First-principles data

With r2SCAN+rVV10, we obtain for hydroxylated monoclinic HfO2(001) with 7.6×10¹⁴ bridging OH/cm², after adsorbing 1.9×10¹⁴ HF/cm² (1.05 nm² cell) (remark: from a provisional projection) an average ICOHP of the F-Hf bonds for added F coordinated to 1 Hf of -5.83 eV and a mean BO(F–Hf) by ICOBI, added F bonded to 1 Hf of 0.65.